{"formula": "bare ruthenium(0001)", "case": "reaction HfCl4 → HfCl3* + Cl* at a full inhibitor layer of diethyl sulfide (bound by Et2S → C2H5S* + C2H5*; 2.5 per nm²), less one molecule per cell,, 1.57 nm² surface unit cell, gas-phase pressure of 10 Pa", "xc": "transition-state theory on optB88-vdW//r2SCAN+rVV10", "remark": "not checked against measurements; an unconfirmed saddle; the product can fall back, so it assumes a further step that takes 1 s; with estimated vibrations", "log10 of net reaction events per site per second at 150 °C, disregarding competing reactions": 0.2, "log10 of net reaction events per site per second at 250 °C, disregarding competing reactions": 0.3, "log10 of net reaction events per site per second at 350 °C, disregarding competing reactions": 0.4}
{"formula": "bare copper(111)", "case": "reaction HfCp(NMe2)3 → Hf(C5H5)(NMe2)2* + NMe2* (HfCp(NMe2)3 = (cyclopentadienyl)tris(dimethylamido)hafnium) at a full inhibitor layer of hexafluoroacetylacetone (enol) (bound by Hhfac → C5HO2F6* + ½ H2; 2.7 per nm²), 1.48 nm² surface unit cell, gas-phase pressure of 10 Pa", "xc": "transition-state theory on r2SCAN+rVV10", "remark": "not checked against measurements; from a constrained structure, not a true saddle; the final products' energy is unknown; the inhibitors move aside, over an unknown barrier; with estimated vibrations", "log10 of net reaction events per site per second at 150 °C, disregarding competing reactions": -29.8, "log10 of net reaction events per site per second at 250 °C, disregarding competing reactions": -25.2, "log10 of net reaction events per site per second at 350 °C, disregarding competing reactions": -22.0}
{"formula": "amorphous HfO2 surface with an OH density of 6.7 nm⁻²", "case": "reaction [C6H13S]* + HfCl4 → Cl* + [C6H13S]HfCl3 at a full inhibitor layer of hexanethiol (bound by HexSH + OH* → C6H13S* + H2O; 4.2 per nm²), less one molecule per cell,, 1.19 nm² surface unit cell, gas-phase pressure of 10 Pa", "xc": "transition-state theory on rev-vdW-DF2//r2SCAN+rVV10", "remark": "not checked against measurements; a lower path may exist; from a constrained structure, not a true saddle; in the adsorbed product the ligand only bridges to the surface; one patch of a glass that a learned potential made; the products lie above the transition state; the separated products may be too high; the top may be a constrained point on the way into the layer; with estimated vibrations", "log10 of net reaction events per site per second at 150 °C, disregarding competing reactions": -1.3, "log10 of net reaction events per site per second at 250 °C, disregarding competing reactions": 1.3, "log10 of net reaction events per site per second at 350 °C, disregarding competing reactions": 1.3}
{"formula": "hydroxylated ZrO2(-111) in the monoclinic phase, with 4.5 bridging OH/nm²", "case": "reaction O-H* + MoO2Cl2 → O-MoO2Cl* + HCl at a full inhibitor layer of butanethiol (bound by BuSH + OH* → C4H9S* + H2O; 3.0 per nm²), 1.33 nm² surface unit cell, gas-phase pressure of 10 Pa", "xc": "transition-state theory on r2SCAN+rVV10", "remark": "not checked against measurements; from a constrained structure, not a true saddle; the products lie above the transition state; the separated products may be too high; with estimated vibrations", "log10 of net reaction events per site per second at 550 °C, disregarding competing reactions": 3.7}
{"formula": "amorphous Si3N4 surface with 4.3 NH2 nm⁻² and 4.3 NH nm⁻²", "case": "reaction N-H* + RuCp2 → N-Ru(C5H5)* + CpH (RuCp2 = bis(cyclopentadienyl)ruthenium) at a full inhibitor layer of acetic acid (bound by AcOH + NH2* → C2H3O2* + NH3; 4.3 per nm²), less one molecule per cell,, 1.16 nm² surface unit cell, gas-phase pressure of 10 Pa", "xc": "transition-state theory on HSE06-D3(BJ)//r2SCAN+rVV10", "remark": "not checked against measurements; its edge-sharing tetrahedra may be unusually reactive; one patch of a glass that a learned potential made; the slab has a lower form; with estimated vibrations", "log10 of net reaction events per site per second at 150 °C, disregarding competing reactions": -33.2, "log10 of net reaction events per site per second at 250 °C, disregarding competing reactions": -27.0, "log10 of net reaction events per site per second at 350 °C, disregarding competing reactions": -22.7}
{"formula": "SiOCH model surface of methylated a-SiO2 (2.8 Si-CH3/nm², 1.4 OH/nm²)", "case": "reaction O-H* + Ru(PhEt)(Et-chd) → O-Ru(PhEt)(Et-chd·H)* (Ru(PhEt)(Et-chd) = (1-ethyl-1,4-cyclohexadiene)(ethylbenzene)ruthenium) at a full inhibitor layer of acetic acid (bound by AcOH + OH* → C2H3O2* + H2O; 0.7 per nm²), 1.45 nm² surface unit cell, gas-phase pressure of 10 Pa", "xc": "transition-state theory on HSE06-D3(BJ)//r2SCAN+rVV10", "remark": "not checked against measurements; crowded by its periodic images; one patch of a glass that a learned potential made; the product can fall back, so it assumes a further step that takes 1 s; the slab may have a lower form; with estimated vibrations", "log10 of net reaction events per site per second at 150 °C, disregarding competing reactions": -20.6, "log10 of net reaction events per site per second at 250 °C, disregarding competing reactions": -19.8, "log10 of net reaction events per site per second at 350 °C, disregarding competing reactions": -19.2}
{"formula": "bare C54-TiSi2(001)", "case": "reaction Hf(NMe2)4 → C8H23HfN4* + H* (by C-H scission; Hf(NMe2)4 = tetrakis(dimethylamido)hafnium) at a full inhibitor layer of bis(dimethylamino)dimethylsilane (bound by SiMe2(NMe2)2 → SiC4H12N* + C2H6N*; 1.3 per nm²), 1.57 nm² cell, gas at 10 Pa", "xc": "transition-state theory on r2SCAN+rVV10", "remark": "not checked against measurements; a product has no bond to the surface, and might desorb; assumes that the H is carried off; the slab has a lower form; with estimated vibrations", "log10 of net reaction events per site per second at 150 °C, disregarding competing reactions": -18.6, "log10 of net reaction events per site per second at 250 °C, disregarding competing reactions": -16.4, "log10 of net reaction events per site per second at 350 °C, disregarding competing reactions": -14.9}
{"formula": "amorphous Al2O3 with 7.2 OH per nm²", "case": "reaction C4H7O2* + H* → nPrCOOH at a full inhibitor layer of butanoic acid (bound by nPrCOOH + OH* → C4H7O2* + H2O; 4.5 per nm²), 1.11 nm² cell", "xc": "transition-state theory on r2SCAN+rVV10", "remark": "this method missed its lab check on layers' densities and losses; one patch of a glass that a learned potential made; other bonds change too; the loss may only thin the layer; the slab has a lower form", "log10 of net reaction events per site per second at 150 °C, disregarding competing reactions": -7.9, "log10 of net reaction events per site per second at 250 °C, disregarding competing reactions": -2.6, "log10 of net reaction events per site per second at 350 °C, disregarding competing reactions": 0.9, "log10 of net reaction events per site per second at 450 °C, disregarding competing reactions": 3.4}
{"formula": "H-capped silicon (100)-(2×1) surface, one H on each atom of the dimers", "case": "reaction [C4H9O3P]H* + MoCl5 → [C4H9O3P]MoCl4* + HCl at a full inhibitor layer of butylphosphonic acid (bound by BuPO3H2 + H* → PC4H10O3* + H2; 5.1 per nm²), 1.18 nm² surface unit cell, gas-phase pressure of 10 Pa", "xc": "transition-state theory on HSE06-D3(BJ)//r2SCAN+rVV10", "remark": "not checked against measurements; a chelated product may be lower; from a constrained structure, not a true saddle; its electronic state is in doubt; the separated products may be too high; the true top may be higher; with estimated vibrations", "log10 of net reaction events per site per second at 250 °C, disregarding competing reactions": -15.6, "log10 of net reaction events per site per second at 400 °C, disregarding competing reactions": -12.2, "log10 of net reaction events per site per second at 550 °C, disregarding competing reactions": -9.9}
{"formula": "bare tungsten(110)", "case": "reaction Et2S → C4H9S* + H* (by C-H scission; Et2S = diethyl sulfide), 1.13 nm² surface unit cell, gas-phase pressure of 10 Pa", "xc": "transition-state theory on r2SCAN+rVV10", "remark": "this method missed its lab check on sticking probabilities", "log10 of net reaction events per site per second at 150 °C, disregarding competing reactions": 4.4, "log10 of net reaction events per site per second at 250 °C, disregarding competing reactions": 4.4, "log10 of net reaction events per site per second at 350 °C, disregarding competing reactions": 4.3, "log10 of net reaction events per site per second at 450 °C, disregarding competing reactions": 4.3}
{"formula": "TiN(100) (clean surface)", "case": "reaction [C2H5O]* + HfCl4 → Cl* + [C2H5O]HfCl3 at a full inhibitor layer of ethanol (bound by EtOH → C2H5O* + ½ H2; 6.7 per nm²), 1.78 nm² surface unit cell, gas-phase pressure of 10 Pa", "xc": "transition-state theory on rev-vdW-DF2//r2SCAN+rVV10", "remark": "not checked against measurements; from a constrained structure, not a true saddle; in the adsorbed product the ligand only bridges to the surface; the constraint may raise the top; with estimated vibrations", "log10 of net reaction events per site per second at 150 °C, disregarding competing reactions": -20.0, "log10 of net reaction events per site per second at 250 °C, disregarding competing reactions": -16.1, "log10 of net reaction events per site per second at 350 °C, disregarding competing reactions": -13.5}
{"formula": "amorphous WO3 with 4.1 OH per nm² (a model of tungsten's native oxide)", "case": "reaction C2H3O2* + H2O → AcOH + OH* at a full inhibitor layer of acetic acid (bound by AcOH + OH* → C2H3O2* + H2O; 3.4 per nm²), 1.46 nm² cell, gas at 10 Pa", "xc": "transition-state theory on HSE06-D3(BJ)//r2SCAN+rVV10", "remark": "r2SCAN+rVV10 missed its lab check on layers' densities and losses; a higher saddle may lie on the way; one patch of a glass that a learned potential made; other bonds change too; the loss may only thin the layer", "log10 of net reaction events per site per second at 150 °C, disregarding competing reactions": -11.4, "log10 of net reaction events per site per second at 250 °C, disregarding competing reactions": -9.2, "log10 of net reaction events per site per second at 350 °C, disregarding competing reactions": -7.6, "log10 of net reaction events per site per second at 450 °C, disregarding competing reactions": -6.5}
{"formula": "bare molybdenum(110)", "case": "reaction Ru(EtCp)2 → C14H17Ru* + H* (by C-H scission; Ru(EtCp)2 = bis(ethylcyclopentadienyl)ruthenium) at a full inhibitor layer of trimethoxy(propyl)silane (bound by Si(nPr)(OMe)3 → SiC5H13O2* + CH2O* + ½ H2; 2.0 per nm²), less one molecule per cell,, 1.54 nm² surface unit cell, gas-phase pressure of 10 Pa", "xc": "transition-state theory on r2SCAN+rVV10", "remark": "not checked against measurements; with estimated vibrations", "log10 of net reaction events per site per second at 150 °C, disregarding competing reactions": 4.2, "log10 of net reaction events per site per second at 250 °C, disregarding competing reactions": 4.1, "log10 of net reaction events per site per second at 350 °C, disregarding competing reactions": 4.1}
{"formula": "amorphous TiO2 surface with an OH density of 4.1 nm⁻²", "case": "reaction O-H* + Ru(tmm)(CO)3 → O-Ru(CO)3(tmm·H)* (Ru(tmm)(CO)3 = tricarbonyl(trimethylenemethane)ruthenium) at a full inhibitor layer of pyridine (bound by pyridine + H* → C5H6N*; 1.4 per nm²), 1.46 nm² surface unit cell, gas-phase pressure of 10 Pa", "xc": "transition-state theory on r2SCAN+rVV10", "remark": "not checked against measurements; a higher saddle may lie on the way; an unconfirmed saddle; one patch of a glass that a learned potential made; the product can fall back, so it assumes a further step that takes 1 s; the reference layer relaxed to a lower form; with estimated vibrations", "log10 of net reaction events per site per second at 150 °C, disregarding competing reactions": -9.3, "log10 of net reaction events per site per second at 250 °C, disregarding competing reactions": -10.2, "log10 of net reaction events per site per second at 350 °C, disregarding competing reactions": -10.8}